First-principles data

At the HSE level, Sn_Ga with added H near the a-SiO₂/a-InGaZnO₄ interface (6.3 Å from interface 1 on the amorphous InGaZnO₄ side) (remark: one site in one model; shallow levels aren't counted) shows a thermodynamically stable charge state for all Fermi levels in the gap of amorphous InGaZnO₄ of 2 e.
At the HSE level, V_O + 2 H near the a-Al₂O₃/a-InGaZnO₄ interface (0.6 Å from interface 1 on the amorphous Al₂O₃ side) (remark: one site in one model; shallow levels aren't counted; the passivant doesn't stay bonded at the defect) shows a thermodynamically stable charge state for all Fermi levels in the gap of amorphous InGaZnO₄ of 4 e.